At the r2SCAN+rVV10 level, a free-standing (100) film of 6 cation layers cut from polar orthorhombic (Pca21) HfO2 (polar axis c, at +3% biaxial strain, bare) (remark: not checked against measurements; it may have no barrier to the lower form; only metastable) shows a specific surface energy (mean of both faces, relative to the equally strained crystal) of 1.86 J m⁻², a relative energy (unstrained monoclinic P21/c bulk taken as zero) of 651.1 meV per cation, an energy relative to the most stable structure found for this film of 69 meV per cation and an absolute electrostatic potential energy difference between the vacuum regions on either side of the slab of 0.00 eV.
At the PBEsol on r2SCAN+rVV10 geometries level, a slab model of the monoclinic Hf0.5Zr0.5O2 (-101) surface (P21/c, free-standing, 8 cation layers) (cations ordered in alternating Hf and Zr planes, 1 HF per surface, in-plane cell area 35 Å²) (remark: not checked against measurements) shows a specific surface energy (mean of both faces, relative to the crystal and free HF at 0 K) of 0.37 J m⁻², a formation energy relative to monoclinic P21/c bulk and gas-phase HF at 0 K of 100.8 meV per cation and a reaction energy per HF taken up by the bare film (negative if exothermic) of -2.261 eV.
At the LDA on r2SCAN+rVV10 geometries level, a free-standing (110) film of 8 cation layers cut from tetragonal (P42/nmc) ZrO2 (indexed on a 3.6 × 3.6 × 5.2 Å cell, with 2 × (O replaced by 2 F) on each face per 26 Å² cell) (remark: not checked against measurements; it may have no barrier to the lower form; only metastable) shows a specific surface energy (mean of both faces, relative to the crystal and free HF and H2O at 0 K) of -1.39 J m⁻², an energy measured from bulk monoclinic (P21/c) and reservoirs of free HF and H2O at 0 K of -232.9 meV per cation, a ΔE_rxn per O exchanged for 2 F (clean-slab reference, HF consumed, H2O formed, negative if favored) of -2.869 eV and an absolute electrostatic potential energy difference between the vacuum regions on either side of the slab of 0.00 eV.